{"compound": "Fe3CoNi", "space_group": "P4mm", "system": "(110) surface, 3.5 Å film", "method": "HSE", "remark": "doubtful: it includes the strain energy of another functional's geometry", "surface energy [J/m2]": 1.85}
{"compound": "Co2Pt2NiAl", "space_group": "C2/m", "system": "(010) surface, 3.7 Å film", "method": "HSE", "remark": "doubtful: it includes the strain energy of another functional's geometry", "surface energy [J/m2]": 1.81}
{"compound": "tetragonal RuRh2 intermetallic", "space_group": "No. 139", "system": "(001) face, 17.0 Å film", "method": "LDA", "remark": "doubtful: it includes the strain energy of another functional's geometry", "surface energy [J/m2]": 2.86}
{"compound": "Pd4Au3Al", "space_group": "I4/mmm", "system": "(100) surface, 8.2 Å film", "method": "r²SCAN+D3(BJ)", "remark": "doubtful: it includes the strain energy of another functional's geometry", "surface energy [J/m2]": 1.79}
{"compound": "orthorhombic hafnium tantalum niobium germanide (Hf2TaNbGe2)", "space_group": "No. 71", "system": "(100) face, 5.7 Å film", "method": "r²SCAN", "surface energy [J/m2]": 2.45}
{"compound": "tetragonal lutetium cobalt germanide (LuCo2Ge2)", "space_group": "No. 139", "system": "(100) face, 5.8 Å film", "method": "vdW-DF-cx", "remark": "doubtful: it includes the strain energy of another functional's geometry", "surface energy [J/m2]": 2.24}
{"compound": "WPt5Cu4", "space_group": "P4/mmm", "system": "(110) surface, 7.8 Å film", "method": "vdW-DF", "remark": "doubtful: it includes the strain energy of another functional's geometry", "surface energy [J/m2]": 1.83}
{"compound": "tetragonal B2C2Y", "space_group": "No. 140", "system": "(101) face, 10.6 Å film", "method": "GGA-PBEsol", "surface energy [J/m2]": 1.86}
{"compound": "orthorhombic SeTe", "space_group": "No. 19", "system": "(010) face, 6.6 Å film", "method": "PBEsol+D3(BJ)", "remark": "doubtful: it includes the strain energy of another functional's geometry", "surface energy [J/m2]": 0.54}
{"compound": "tetragonal yttrium indium selenide (Y4InSe3)", "space_group": "No. 139", "system": "(100) face, 11.6 Å film", "method": "r²SCAN+rVV10", "surface energy [J/m2]": 0.78}
{"compound": "hexagonal scandium niobium carbide (ScNbC2)", "space_group": "No. 194", "system": "(11-20) face, 4.8 Å film", "method": "r²SCAN", "surface energy [J/m2]": 2.93}
{"compound": "monoclinic GeN2Sr6", "space_group": "No. 12", "system": "(010) face, 5.3 Å film", "method": "r²SCAN+D3(BJ)", "surface energy [J/m2]": 0.45}
{"compound": "orthorhombic TiCoAl4 intermetallic", "space_group": "No. 38", "system": "(010) face, 3.9 Å film", "method": "r²SCAN", "surface energy [J/m2]": 1.60}
{"compound": "tetragonal Y5Pd4In intermetallic", "space_group": "No. 123", "system": "(110) face, 9.9 Å film", "method": "r²SCAN+SOC", "remark": "doubtful: it includes the strain energy of another functional's geometry", "surface energy [J/m2]": 1.09}
{"compound": "rhombohedral In5NP2Sb2", "space_group": "No. 160", "system": "(11-20) face, 8.4 Å film", "method": "rev-vdW-DF2", "remark": "doubtful: it includes the strain energy of another functional's geometry", "surface energy [J/m2]": 0.33}
{"compound": "LaYAgCu", "space_group": "F-43m", "system": "(110) surface, 7.6 Å film", "method": "MS-PBEl", "remark": "doubtful: it includes the strain energy of another functional's geometry", "surface energy [J/m2]": 0.90}
{"compound": "monoclinic platinum zinc silicide (Pt2ZnSi2)", "space_group": "No. 12", "system": "(110) face, 12.4 Å film", "method": "HSE", "remark": "doubtful: it includes the strain energy of another functional's geometry", "surface energy [J/m2]": 1.37}
{"compound": "monoclinic O6Si2V", "space_group": "No. 15", "system": "(001) face, 7.5 Å film", "method": "HSE", "remark": "doubtful: it includes the strain energy of another functional's geometry", "surface energy [J/m2]": 1.59}
{"compound": "YCo2Ge2", "space_group": "I4/mmm", "system": "(100) surface, 3.9 Å film", "method": "r²SCAN+rVV10", "surface energy [J/m2]": 2.02}
{"compound": "GaAl4N5", "space_group": "I4/m", "system": "(110) surface, 18.3 Å film", "method": "vdW-DF3-opt2", "remark": "doubtful: it includes the strain energy of another functional's geometry", "surface energy [J/m2]": 2.46}
{"compound": "tetragonal CdGeS4Tl2", "space_group": "No. 121", "system": "(001) face, 13.0 Å film", "method": "GGA-PBEsol", "surface energy [J/m2]": 0.82}
{"compound": "Ti3Zn2Ga", "space_group": "P4/mmm", "system": "(110) surface, 7.9 Å film", "method": "LDA", "remark": "doubtful: it includes the strain energy of another functional's geometry", "surface energy [J/m2]": 2.17}
{"compound": "HfTe", "space_group": "P-6m2", "system": "(11-20) surface, 9.2 Å film", "method": "PET-OMat-S (machine-learned potential)", "surface energy [J/m2]": 0.92}
{"compound": "orthorhombic Rh3In intermetallic", "space_group": "No. 59", "system": "(100) face, 9.0 Å film", "method": "rMS-RPBEl", "remark": "doubtful: it includes the strain energy of another functional's geometry", "surface energy [J/m2]": 1.48}
{"compound": "tetragonal Ru4RhPt3 intermetallic", "space_group": "No. 99", "system": "(110) face, 7.6 Å film", "method": "HSE", "remark": "doubtful: it includes the strain energy of another functional's geometry", "surface energy [J/m2]": 2.81}
{"compound": "hexagonal PtAuAg2 intermetallic", "space_group": "No. 187", "system": "(11-20) face, 7.0 Å film", "method": "MACE-MPA-0 (machine-learned potential)", "surface energy [J/m2]": 1.09}
{"compound": "tetragonal CaY4Rh5 intermetallic", "space_group": "No. 123", "system": "(110) face, 9.6 Å film", "method": "HSE", "remark": "doubtful: it includes the strain energy of another functional's geometry", "surface energy [J/m2]": 1.33}
{"compound": "rhombohedral barium gold germanide (BaAu6Ge)", "space_group": "No. 166", "system": "(11-20) face, 10.2 Å film", "method": "HSE", "remark": "doubtful: it includes the strain energy of another functional's geometry", "surface energy [J/m2]": 0.70}
{"compound": "monoclinic PtAg2 intermetallic", "space_group": "No. 10", "system": "(100) face, 20.8 Å film", "method": "BEEF-vdW", "remark": "doubtful: it includes the strain energy of another functional's geometry", "surface energy [J/m2]": 0.88}
{"compound": "La5SnTe4", "space_group": "I4/m", "system": "(100) surface, 10.2 Å film", "method": "r²SCAN+SOC", "remark": "doubtful: it includes the strain energy of another functional's geometry", "surface energy [J/m2]": 0.73}
{"compound": "hexagonal Ru5Ni3 intermetallic", "space_group": "No. 187", "system": "(11-20) face, 6.6 Å film", "method": "GAM", "remark": "doubtful: it includes the strain energy of another functional's geometry", "surface energy [J/m2]": 2.97}
{"compound": "stannite CdCu2GeSe4", "system": "(100) face, 8.6 Å film", "method": "PET-MAD-S 1.6 (machine-learned potential)", "surface energy [J/m2]": 0.75}